[HSE06] KTlO2 (space group R-3m): computed minimum direct energy gap = 2.20 eV
[r²SCAN] SrTiN2 (space group P4/nmm): clamped-ion dielectric permittivity ε(∞) = 7.24, lowest zone-center optical phonon frequency = 113 cm⁻¹, top of the phonon spectrum at Γ with the LO–TO correction applied = 848 cm⁻¹, mean infrared-active phonon frequency = 190 cm⁻¹
[r²SCAN] BaTaO3 (space group Pm-3m), wavelength: 496, thickness: 200: CIE a* = 4, CIELAB yellow-blue coordinate b* = 49, C* = 49, total solar absorptance of a smooth, flat surface = 39 %, visible light transmission (VLT) at 200 nm film thickness = 4 %, width of the spectral range with hyperbolic behavior = 0.00 eV
[r²SCAN] RbIO3 (rubidium iodate) (space group Cc): density = 4.33 g/cm³, signed distance to the hull of all other phases (positive above) = 60 meV atom⁻¹, cohesive energy of the solid = 3.05 eV per atom; vs experiment: RbIO3 (R3m): density = 4.56 g/cm³
[r²SCAN] ScIrAl5 (space group P4/mmm): volume per atom = 17 Å^3/atom
[anisotropic Eliashberg theory in PBEsol] NaGa2Ge2 (space group I4/mmm): superconducting critical temperature T_c (anisotropic Migdal–Eliashberg) = 2.9 K
[r²SCAN+D4, averaged at 300 K] SbI3 (antimony triiodide) (space group P6_3/mmc): average effective mass of holes = 0.77 m_0
[r²SCAN] Cs2Nb3Sn5Br (space group P-6m2): ΔH_f = -0.4 eV per atom
[r²SCAN+rVV10] TlPbI3 (space group Cmcm): lowest zone-center optical phonon frequency = 14 cm⁻¹, top of the phonon spectrum at Γ with the LO–TO correction applied = 119 cm⁻¹, mean infrared-active phonon frequency = 46 cm⁻¹
[r²SCAN] ScVO4 (scandium vanadate) (space group P-43m): magnetic moment per atom = 0.0 μB per atom
[r²SCAN] Ni3GaAl4Si (space group P3m1): width of the spectral range with hyperbolic behavior = 0.00 eV, C* = 21, CIELAB lightness = 71, CIE a* = 20, CIELAB yellow-blue coordinate b* = 6, smallest principal value of ħω_p = 5.78 eV
[r²SCAN+D3] (HF)3(NF3) (space group P1): ΔH_f = -1.2 eV per atom
[r²SCAN+rVV10] Ta3SiC2S4 (space group P-3m1): ΔH_f = -0.9 eV per atom
[r²SCAN] ThSiSe (space group I4/mmm): magnetic moment per atom = 0.0 μB per atom
[r²SCAN+rVV10, at 0 K, by one route] CsHSO4 (cesium hydrogen sulfate) (space group P2_1/m): spontaneous polarization = 0.0 μC/cm²
[HSE06] Li2LuSbS4 (space group R-3m): ΔH_f = -1.3 eV per atom
[HSE06] Hg2Zn2(SO4)3 (space group C2/c): computed minimum direct energy gap = 4.16 eV
[r²SCAN] Li2PdH2 (space group I4/mmm): volume per atom = 10 Å^3/atom
[r²SCAN+rVV10] NaSb (space group P4/mmm): density = 4.76 g/cm³, cohesive energy of the solid = 2.37 eV per atom, electronic density of states at the Fermi level N(E_F) = 0.285 per eV per atom; vs experiment: NaSb (monoclinic, P21/c): density = 4.03 g/cm³ (calculated density)
[evGW0] VSiN3 (space group Cc): computed band gap = 2.8 eV
[PBE] Y2AlSi2 (space group Immm): magnetic moment per atom = 0.0 μB per atom
[r²SCAN+rVV10] BiSbCl4 (space group P21): ΔH_f = -0.9 eV per atom
[r²SCAN] NaAs (space group P2_12_12_1): volume per atom = 24 Å^3/atom
[r²SCAN] KTaW2O9 (space group P3m1): magnetic moment per atom = 0.0 μB per atom
[r²SCAN] Ba3SrTi3GeO12 (space group P21): signed distance to the hull of all other phases (positive above) = 32 meV atom⁻¹
[HSE06] ZnAuVO4 (space group I-4): computed band gap = 2.5 eV
[a fit to the RPA's screening (on r²SCAN's bands)] Cd2SiO4 (cadmium orthosilicate) (space group I-42m): inverse screening length = 1.34 Å⁻¹
[optB86b-vdW] AlPS4 (aluminum thiophosphate) (space group P222): ΔH_f = -0.6 eV per atom
[vdW-DF-cx] Cs2HI3Cl2 (space group C2/m): density = 3.99 g/cm³, signed distance to the hull of all other phases (positive above) = 48 meV atom⁻¹
[r²SCAN] layered LiTiO2 (space group R-3m): optical transmission window width above the lowest-energy plasmon = 2.70 eV, width of the spectral range with hyperbolic behavior = 0.82 eV, C* = 45, CIELAB lightness = 42, CIE a* = 41, CIELAB yellow-blue coordinate b* = 19
[r²SCAN] KNO2F(NO3) (space group Amm2): ΔH_f = -0.8 eV per atom
[r²SCAN] TiTa2C2 (space group R-3m): room-temperature resistivity = 14 μΩ-cm